When Sr3Ge2O7 (I4/mmm) is calculated with r2SCAN meta-GGA, the ΔE$_{f}$ is -2.58 eV per atom.
When TlPdF$_{3}$ (Pm$\bar{3}$m) is calculated with r2SCAN meta-GGA, the average self-force constant of Tl is 22 N/m, the average self-force constant of Pd is 245 N/m and the average self-force constant of F is 74 N/m.